We ran HSE06 hybrid DFT on a C atom (bonded to 4 Si at 1.82 to 1.87 Å; 2.6 Å from the defect's centre; 1.5 Å into the 4H-SiC from the interface at the Si face (0001) of 4H-SiC) at a C dangling bond (backed by three Si, a C adatom on the hollow site) (charge 0; spin moment 1 μB; 0.4 Å into the amorphous SiO2 from the interface at the Si face (0001) of 4H-SiC) in a stack of SiO$_2$/4H-SiC (polar faces, model 3) (remark: one small model of the interface) and found that its IAO partial charge on C in the ground state is -1.11 e.